First-principles data

According to LAK on r²SCAN geometries, an O atom (bonded to 3 In and 1 Zn; 3.21 Å from the defect) at an O vacancy holding one H (charge -1; as H on metal; the missing O was bonded to 3 In and 1 Ga; nearest metals Zn at 1.4 Å, In at 1.8 Å, In at 2.3 Å, Ga at 3.0 Å and Ga at 3.5 Å) in low-density a-InGaZnO4 (ρ = 5.53 g/cm³) (remark: such values missed their lab check; a learned potential made the glass; metals trap two of the electrons, and in HSE06 such forms are almost never as stable as charge +1; includes a lasting rearrangement of the glass) has a quadrupole coupling C_Q of ¹⁷O of -1.64 MHz.